Relaxed structures from a DFT study of atomic H adsorbed on Al/Ni-terminated NiAl(110) precovered with 8.5 H per nm²

They can include metastable forms and reference structures, such as a clean host or a free molecule. Learned potentials proposed many of the starting structures, and made any amorphous part.

A slab (Al56H15Ni56), relaxed in rev-vdW-DF2 with the first 56 atoms held:
127
Lattice="14.112 0 0 -4.704 11.6418 0 0 0 20" pbc="T T F"
Ni 0 0 6
Ni 7.056 0 6
Al 4.704 0.832 6
Al 11.76 0.832 6
Ni 2.352 1.663 6
Ni 9.408 1.663 6
Al 0 2.495 6
Al 7.056 2.495 6
Ni 4.704 3.326 6
Ni 11.76 3.326 6
Al 2.352 4.158 6
Al 9.408 4.158 6
Ni 0 4.989 6
Ni 7.056 4.989 6
Al -2.352 5.821 6
Al 4.704 5.821 6
Ni 2.352 6.652 6
Ni 9.408 6.652 6
Al 0 7.484 6
Al 7.056 7.484 6
Ni -2.352 8.316 6
Ni 4.704 8.316 6
Al 2.352 9.147 6
Al 9.408 9.147 6
Ni 0 9.979 6
Ni 7.056 9.979 6
Al -2.352 10.81 6
Al 4.704 10.81 6
Ni 3.528 0 8.037
Ni 10.584 0 8.037
Al 1.176 0.832 8.037
Al 8.232 0.832 8.037
Ni 5.88 1.663 8.037
Ni 12.936 1.663 8.037
Al 3.528 2.495 8.037
Al 10.584 2.495 8.037
Ni 1.176 3.326 8.037
Ni 8.232 3.326 8.037
Al -1.176 4.158 8.037
Al 5.88 4.158 8.037
Ni 3.528 4.989 8.037
Ni 10.584 4.989 8.037
Al 1.176 5.821 8.037
Al 8.232 5.821 8.037
Ni -1.176 6.652 8.037
Ni 5.88 6.652 8.037
Al 3.528 7.484 8.037
Al 10.584 7.484 8.037
Ni 1.176 8.316 8.037
Ni 8.232 8.316 8.037
Al -1.176 9.147 8.037
Al 5.88 9.147 8.037
Ni -3.528 9.979 8.037
Ni 3.528 9.979 8.037
Al 1.176 10.81 8.037
Al 8.232 10.81 8.037
Al 4.702 0.833 10.048
Al 0.016 2.515 10.038
Al 2.374 4.161 10.043
Al -2.348 5.842 10.045
Al 7.052 7.466 10.045
Al 2.326 9.149 10.044
Al 4.683 10.791 10.039
Ni 7.047 0.009 10.093
Ni 14.076 0.019 10.15
Al 11.758 0.833 10.114
Ni 2.359 1.662 10.093
Al 7.081 2.488 10.053
Ni 4.737 3.322 10.104
Ni 11.766 3.339 10.103
Al 9.421 4.147 10.053
Ni 0.027 5.016 10.074
Ni 7.07 4.971 10.108
Al 4.713 5.805 10.053
Ni 2.353 6.652 10.086
Ni 9.408 6.653 10.108
Al -0.008 7.503 10.054
Ni -2.365 8.338 10.111
Ni 4.676 8.29 10.071
Al 9.394 9.16 10.052
Ni -0.04 9.986 10.104
Ni 7.048 9.97 10.104
Al -2.38 10.822 10.053
Ni 9.438 1.645 10.153
Ni 3.507 0.004 12.113
Al 8.212 0.805 12.115
Al 1.187 0.86 12.107
Ni 5.899 1.661 12.109
Al 3.557 2.497 12.101
Ni 8.293 3.304 12.126
Ni 1.232 3.372 12.105
Al 5.918 4.138 12.128
Al -1.133 4.252 12.073
Ni 3.535 4.974 12.119
Ni 10.584 5.002 12.074
Al 1.189 5.847 12.109
Al 8.242 5.81 12.129
Ni 5.874 6.613 12.12
Ni -1.17 6.699 12.12
Al 3.513 7.46 12.108
Al 10.573 7.499 12.129
Ni 1.168 8.329 12.118
Ni 8.23 8.307 12.075
Al 5.834 9.057 12.071
Al -1.214 9.176 12.137
Ni 3.472 9.933 12.104
Ni -3.594 10.005 12.126
Al 1.142 10.813 12.104
Ni 13.067 1.869 12.153
Al 10.664 2.421 12.162
Al 8.147 10.887 12.162
Ni 5.742 11.441 12.153
H 4.564 1.034 13.011
H 7.23 2.254 13.029
H 9.666 3.875 13.013
H 2.188 4.426 13.048
H 4.887 5.541 13.037
H -2.192 5.608 13.004
H 6.893 7.703 13.006
H -0.182 7.764 13.039
H 2.512 8.884 13.045
H 9.146 9.435 13.014
H -2.53 11.049 13.027
H 0.329 2.268 13.073
H 4.373 11.037 13.075
H 12.005 2.172 13.332
H 6.808 11.143 13.332

A slab (Al56H15Ni56), relaxed in rev-vdW-DF2 with the first 56 atoms held:
127
Lattice="14.112 0 0 -4.704 11.6418 0 0 0 20" pbc="T T F"
Ni 0 0 6
Ni 7.056 0 6
Al 4.704 0.832 6
Al 11.76 0.832 6
Ni 2.352 1.663 6
Ni 9.408 1.663 6
Al 0 2.495 6
Al 7.056 2.495 6
Ni 4.704 3.326 6
Ni 11.76 3.326 6
Al 2.352 4.158 6
Al 9.408 4.158 6
Ni 0 4.989 6
Ni 7.056 4.989 6
Al -2.352 5.821 6
Al 4.704 5.821 6
Ni 2.352 6.652 6
Ni 9.408 6.652 6
Al 0 7.484 6
Al 7.056 7.484 6
Ni -2.352 8.316 6
Ni 4.704 8.316 6
Al 2.352 9.147 6
Al 9.408 9.147 6
Ni 0 9.979 6
Ni 7.056 9.979 6
Al -2.352 10.81 6
Al 4.704 10.81 6
Ni 3.528 0 8.037
Ni 10.584 0 8.037
Al 1.176 0.832 8.037
Al 8.232 0.832 8.037
Ni 5.88 1.663 8.037
Ni 12.936 1.663 8.037
Al 3.528 2.495 8.037
Al 10.584 2.495 8.037
Ni 1.176 3.326 8.037
Ni 8.232 3.326 8.037
Al -1.176 4.158 8.037
Al 5.88 4.158 8.037
Ni 3.528 4.989 8.037
Ni 10.584 4.989 8.037
Al 1.176 5.821 8.037
Al 8.232 5.821 8.037
Ni -1.176 6.652 8.037
Ni 5.88 6.652 8.037
Al 3.528 7.484 8.037
Al 10.584 7.484 8.037
Ni 1.176 8.316 8.037
Ni 8.232 8.316 8.037
Al -1.176 9.147 8.037
Al 5.88 9.147 8.037
Ni -3.528 9.979 8.037
Ni 3.528 9.979 8.037
Al 1.176 10.81 8.037
Al 8.232 10.81 8.037
Al 4.694 0.833 10.041
Al 11.764 0.818 10.05
Al -0.003 2.493 10.05
Al 7.06 2.504 10.041
Al 2.35 4.152 10.049
Al 4.709 5.811 10.046
Al 0.006 7.482 10.049
Al 7.071 7.473 10.045
Al 9.414 9.146 10.05
Ni 0.019 0.004 10.102
Ni 7.038 0.027 10.077
Ni 9.408 1.645 10.112
Ni 2.341 1.651 10.11
Ni 4.707 3.332 10.104
Ni 11.757 3.315 10.11
Al 9.409 4.151 10.054
Ni -0.001 4.985 10.103
Ni 7.059 4.992 10.118
Al -2.349 5.814 10.053
Ni 9.412 6.646 10.111
Ni 2.363 6.66 10.1
Ni -2.344 8.309 10.108
Ni 4.733 8.289 10.081
Al 2.378 9.162 10.085
Ni 0.019 9.973 10.112
Ni 7.039 9.959 10.099
Al -2.342 10.801 10.052
Al 4.682 10.793 10.086
Al 1.183 0.822 12.126
Al 8.226 0.828 12.11
Ni 5.849 1.714 12.052
Ni 12.945 1.653 12.111
Al 3.521 2.497 12.109
Al 10.588 2.48 12.121
Ni 1.168 3.309 12.114
Ni 8.232 3.307 12.12
Al -1.175 4.149 12.115
Al 5.878 4.167 12.125
Ni 3.524 4.992 12.101
Ni 10.586 4.978 12.116
Al 1.178 5.804 12.105
Al 8.238 5.811 12.123
Ni -1.167 6.645 12.112
Ni 5.888 6.656 12.106
Al 3.549 7.482 12.094
Al 10.593 7.478 12.118
Ni 1.182 8.284 12.108
Ni 8.24 8.301 12.105
Al -1.164 9.138 12.119
Al 5.882 9.127 12.104
Ni -3.509 9.976 12.118
Al 1.18 10.819 12.107
Al 8.249 10.796 12.092
Ni -1.166 11.631 12.116
Ni 5.91 11.623 12.112
Ni 3.491 10.031 12.403
H 4.883 0.622 12.997
H 11.598 1.056 13.033
H 0.176 2.235 13.039
H 7.201 2.249 13.005
H 2.189 4.381 13.018
H 9.241 4.381 13.03
H -2.173 5.573 13.025
H 4.853 5.609 13.02
H -0.166 7.72 13.033
H 6.896 7.72 13.029
H 9.578 8.916 13.021
H -2.517 11.051 13.04
H 2.578 8.717 13.088
H 5.049 10.445 13.095
H 2.747 11.097 13.323

A slab (Al56H15Ni56), relaxed in rev-vdW-DF2 with the first 56 atoms held:
127
Lattice="14.112 0 0 -4.704 11.6418 0 0 0 20" pbc="T T F"
Ni 0 0 6
Ni 7.056 0 6
Al 4.704 0.832 6
Al 11.76 0.832 6
Ni 2.352 1.663 6
Ni 9.408 1.663 6
Al 0 2.495 6
Al 7.056 2.495 6
Ni 4.704 3.326 6
Ni 11.76 3.326 6
Al 2.352 4.158 6
Al 9.408 4.158 6
Ni 0 4.989 6
Ni 7.056 4.989 6
Al -2.352 5.821 6
Al 4.704 5.821 6
Ni 2.352 6.652 6
Ni 9.408 6.652 6
Al 0 7.484 6
Al 7.056 7.484 6
Ni -2.352 8.316 6
Ni 4.704 8.316 6
Al 2.352 9.147 6
Al 9.408 9.147 6
Ni 0 9.979 6
Ni 7.056 9.979 6
Al -2.352 10.81 6
Al 4.704 10.81 6
Ni 3.528 0 8.037
Ni 10.584 0 8.037
Al 1.176 0.832 8.037
Al 8.232 0.832 8.037
Ni 5.88 1.663 8.037
Ni 12.936 1.663 8.037
Al 3.528 2.495 8.037
Al 10.584 2.495 8.037
Ni 1.176 3.326 8.037
Ni 8.232 3.326 8.037
Al -1.176 4.158 8.037
Al 5.88 4.158 8.037
Ni 3.528 4.989 8.037
Ni 10.584 4.989 8.037
Al 1.176 5.821 8.037
Al 8.232 5.821 8.037
Ni -1.176 6.652 8.037
Ni 5.88 6.652 8.037
Al 3.528 7.484 8.037
Al 10.584 7.484 8.037
Ni 1.176 8.316 8.037
Ni 8.232 8.316 8.037
Al -1.176 9.147 8.037
Al 5.88 9.147 8.037
Ni -3.528 9.979 8.037
Ni 3.528 9.979 8.037
Al 1.176 10.81 8.037
Al 8.232 10.81 8.037
Al 11.748 0.818 10.045
Al 7.032 2.5 10.045
Al 9.39 4.144 10.041
Al 4.701 5.825 10.047
Al 0.015 7.503 10.041
Al 9.418 9.139 10.05
Al 2.369 9.154 10.044
Al -2.351 10.837 10.041
Ni 7.048 0.005 10.087
Ni 14.1 0.002 10.105
Al 4.696 0.852 10.053
Ni 9.38 1.644 10.074
Ni 2.341 1.691 10.108
Al -0.016 2.506 10.052
Ni 4.665 3.337 10.103
Ni 11.752 3.316 10.111
Al 2.323 4.173 10.052
Ni -0.034 5.001 10.143
Ni 7.047 5.004 10.093
Al -2.354 5.828 10.12
Ni 9.431 6.641 10.147
Ni 2.363 6.653 10.097
Al 7.075 7.481 10.05
Ni -2.348 8.341 10.102
Ni 4.728 8.307 10.104
Ni 0.022 10.012 10.08
Ni 7.069 9.964 10.107
Al 4.705 10.799 10.056
Ni 3.525 0.058 12.122
Al 1.158 0.85 12.111
Al 8.211 0.814 12.117
Ni 12.927 1.646 12.077
Ni 5.868 1.68 12.123
Al 10.53 2.405 12.084
Al 3.486 2.525 12.121
Ni 8.182 3.285 12.107
Ni 1.104 3.36 12.119
Al 5.853 4.169 12.091
Ni 3.511 4.996 12.114
Al 8.223 5.808 12.116
Al 1.185 5.851 12.114
Ni 5.898 6.649 12.112
Al 3.548 7.483 12.111
Ni 8.289 8.293 12.119
Ni 1.223 8.373 12.104
Al 5.906 9.127 12.119
Al -1.142 9.247 12.08
Ni -3.525 9.995 12.063
Ni 3.529 9.959 12.116
Al 1.187 10.848 12.12
Al 8.241 10.796 12.126
Ni 5.882 11.599 12.122
Al -1.253 4.237 12.169
Ni 10.455 4.787 12.156
Ni -1.05 6.865 12.156
Al 10.655 7.427 12.157
H 4.503 1.131 13.044
H 11.593 1.056 13.014
H 6.86 2.736 13.04
H -0.257 2.776 13.012
H 2.482 3.949 13.025
H 4.552 6.037 13.02
H 7.235 7.239 13.032
H 9.326 9.311 13.021
H 2.185 9.417 13.048
H 4.881 10.534 13.031
H -2.201 10.599 13.007
H 9.086 4.393 13.072
H 0.318 7.275 13.069
H 11.516 4.485 13.337
H -2.115 7.168 13.33

A slab (Al56H15Ni56), relaxed in rev-vdW-DF2 with the first 56 atoms held:
127
Lattice="14.112 0 0 -4.704 11.6418 0 0 0 20" pbc="T T F"
Ni 0 0 6
Ni 7.056 0 6
Al 4.704 0.832 6
Al 11.76 0.832 6
Ni 2.352 1.663 6
Ni 9.408 1.663 6
Al 0 2.495 6
Al 7.056 2.495 6
Ni 4.704 3.326 6
Ni 11.76 3.326 6
Al 2.352 4.158 6
Al 9.408 4.158 6
Ni 0 4.989 6
Ni 7.056 4.989 6
Al -2.352 5.821 6
Al 4.704 5.821 6
Ni 2.352 6.652 6
Ni 9.408 6.652 6
Al 0 7.484 6
Al 7.056 7.484 6
Ni -2.352 8.316 6
Ni 4.704 8.316 6
Al 2.352 9.147 6
Al 9.408 9.147 6
Ni 0 9.979 6
Ni 7.056 9.979 6
Al -2.352 10.81 6
Al 4.704 10.81 6
Ni 3.528 0 8.037
Ni 10.584 0 8.037
Al 1.176 0.832 8.037
Al 8.232 0.832 8.037
Ni 5.88 1.663 8.037
Ni 12.936 1.663 8.037
Al 3.528 2.495 8.037
Al 10.584 2.495 8.037
Ni 1.176 3.326 8.037
Ni 8.232 3.326 8.037
Al -1.176 4.158 8.037
Al 5.88 4.158 8.037
Ni 3.528 4.989 8.037
Ni 10.584 4.989 8.037
Al 1.176 5.821 8.037
Al 8.232 5.821 8.037
Ni -1.176 6.652 8.037
Ni 5.88 6.652 8.037
Al 3.528 7.484 8.037
Al 10.584 7.484 8.037
Ni 1.176 8.316 8.037
Ni 8.232 8.316 8.037
Al -1.176 9.147 8.037
Al 5.88 9.147 8.037
Ni -3.528 9.979 8.037
Ni 3.528 9.979 8.037
Al 1.176 10.81 8.037
Al 8.232 10.81 8.037
Al 7.046 2.502 10.049
Al 2.346 4.163 10.049
Al 9.394 4.171 10.045
Al -2.357 5.833 10.046
Al 0.001 7.491 10.048
Al 9.4 9.14 10.042
Al 2.351 9.154 10.049
Al -2.347 10.811 10.041
Ni 7.036 0.005 10.102
Al 4.69 0.843 10.052
Al 11.779 0.853 10.085
Ni 2.331 1.671 10.112
Ni 9.418 1.685 10.1
Al -0.027 2.482 10.085
Ni 4.696 3.333 10.112
Ni 11.731 3.357 10.078
Ni -0.011 4.984 10.099
Ni 7.053 4.995 10.111
Al 4.702 5.831 10.053
Ni 2.355 6.662 10.106
Ni 9.405 6.651 10.114
Al 7.051 7.496 10.056
Ni -2.358 8.313 10.104
Ni 4.7 8.33 10.109
Ni 0.005 9.993 10.107
Ni 7.054 10.006 10.112
Al 4.698 10.825 10.05
Ni -4.692 11.617 10.081
Ni 3.511 0.013 12.116
Ni 10.556 0.019 12.113
Al 1.168 0.826 12.108
Al 8.212 0.85 12.09
Ni 5.865 1.666 12.12
Al 3.515 2.506 12.119
Al 10.584 2.523 12.096
Ni 8.223 3.338 12.108
Ni 1.17 3.361 12.108
Al -1.197 4.164 12.093
Al 5.871 4.166 12.119
Ni 3.518 5.003 12.112
Ni 10.576 4.991 12.106
Al 1.174 5.842 12.105
Al 8.225 5.833 12.121
Ni -1.173 6.654 12.101
Ni 5.877 6.662 12.115
Al 3.528 7.501 12.123
Al 10.584 7.477 12.124
Ni 1.179 8.338 12.113
Ni 8.234 8.336 12.119
Al -1.174 9.148 12.108
Al 5.869 9.168 12.126
Ni -3.505 9.93 12.052
Ni 3.516 9.987 12.114
Al 1.16 10.822 12.118
Al 8.228 10.816 12.119
Ni 12.971 1.616 12.402
H 4.867 0.592 13.038
H 6.881 2.735 13.026
H 2.517 3.927 13.032
H 9.572 3.92 13.029
H 11.61 6.037 13.02
H 4.528 6.067 13.026
H 0.161 7.264 13.019
H 7.22 7.266 13.025
H 2.169 9.407 13.037
H 9.259 9.396 13.007
H -2.537 11.024 12.997
H 4.529 11.046 13.024
H 11.42 1.205 13.089
H -0.226 2.929 13.087
H 13.715 0.552 13.325

A slab (Al56H14Ni56), relaxed in rev-vdW-DF2 with the first 56 atoms held:
126
Lattice="14.112 0 0 -4.704 11.6418 0 0 0 20" pbc="T T F"
Ni 0 0 6
Ni 7.056 0 6
Al 4.704 0.832 6
Al 11.76 0.832 6
Ni 2.352 1.663 6
Ni 9.408 1.663 6
Al 0 2.495 6
Al 7.056 2.495 6
Ni 4.704 3.326 6
Ni 11.76 3.326 6
Al 2.352 4.158 6
Al 9.408 4.158 6
Ni 0 4.989 6
Ni 7.056 4.989 6
Al -2.352 5.821 6
Al 4.704 5.821 6
Ni 2.352 6.652 6
Ni 9.408 6.652 6
Al 0 7.484 6
Al 7.056 7.484 6
Ni -2.352 8.316 6
Ni 4.704 8.316 6
Al 2.352 9.147 6
Al 9.408 9.147 6
Ni 0 9.979 6
Ni 7.056 9.979 6
Al -2.352 10.81 6
Al 4.704 10.81 6
Ni 3.528 0 8.037
Ni 10.584 0 8.037
Al 1.176 0.832 8.037
Al 8.232 0.832 8.037
Ni 5.88 1.663 8.037
Ni 12.936 1.663 8.037
Al 3.528 2.495 8.037
Al 10.584 2.495 8.037
Ni 1.176 3.326 8.037
Ni 8.232 3.326 8.037
Al -1.176 4.158 8.037
Al 5.88 4.158 8.037
Ni 3.528 4.989 8.037
Ni 10.584 4.989 8.037
Al 1.176 5.821 8.037
Al 8.232 5.821 8.037
Ni -1.176 6.652 8.037
Ni 5.88 6.652 8.037
Al 3.528 7.484 8.037
Al 10.584 7.484 8.037
Ni 1.176 8.316 8.037
Ni 8.232 8.316 8.037
Al -1.176 9.147 8.037
Al 5.88 9.147 8.037
Ni -3.528 9.979 8.037
Ni 3.528 9.979 8.037
Al 1.176 10.81 8.037
Al 8.232 10.81 8.037
Al 4.699 0.835 10.05
Al 2.363 4.16 10.048
Al -2.348 5.834 10.047
Al 2.334 9.149 10.048
Al -2.37 10.818 10.05
Al 4.673 10.794 10.02
Ni 7.045 0.011 10.102
Ni 14.1 0.02 10.118
Al 11.761 0.843 10.093
Ni 2.346 1.665 10.1
Ni 9.416 1.656 10.129
Al -0.001 2.507 10.056
Al 7.065 2.498 10.053
Ni 4.721 3.328 10.104
Ni 11.761 3.333 10.105
Al 9.414 4.157 10.053
Ni 0.02 5.005 10.082
Ni 7.066 4.986 10.113
Al 4.71 5.816 10.052
Ni 2.354 6.653 10.096
Ni 9.41 6.656 10.102
Al -0.005 7.497 10.053
Al 7.057 7.483 10.055
Ni -2.36 8.329 10.107
Ni 4.694 8.308 10.098
Al 9.394 9.163 10.056
Ni -0.027 9.986 10.106
Ni 7.04 9.986 10.092
Ni 5.755 11.529 12.027
Al 1.168 0.846 12.11
Al 8.205 0.824 12.115
Ni 5.886 1.672 12.111
Al 3.542 2.501 12.103
Al 10.626 2.453 12.139
Ni 1.204 3.344 12.114
Ni 8.264 3.324 12.127
Al -1.145 4.206 12.079
Al 5.903 4.158 12.127
Ni 3.533 4.987 12.116
Ni 10.583 5.003 12.084
Al 1.183 5.833 12.111
Al 8.24 5.828 12.13
Ni 5.873 6.649 12.115
Ni -1.17 6.675 12.116
Al 3.52 7.478 12.112
Al 10.575 7.496 12.128
Ni 1.171 8.322 12.115
Ni 8.235 8.33 12.111
Al 5.865 9.123 12.115
Al -1.199 9.162 12.133
Ni -3.557 9.995 12.109
Ni 3.493 9.964 12.108
Al 1.148 10.814 12.111
Al 8.17 10.87 12.135
Ni -1.196 11.64 12.112
Ni 12.969 1.752 12.194
H 4.549 1.048 13.012
H 7.225 2.262 13.031
H 9.632 3.896 13.016
H 2.186 4.412 13.038
H -2.181 5.586 13.008
H 4.878 5.573 13.03
H -0.174 7.739 13.033
H 6.898 7.696 13.017
H 2.512 8.907 13.034
H 9.205 9.418 13.016
H 4.483 11.033 13.043
H -2.536 11.054 13.027
H 0.274 2.236 13.061
H 11.902 1.988 13.357
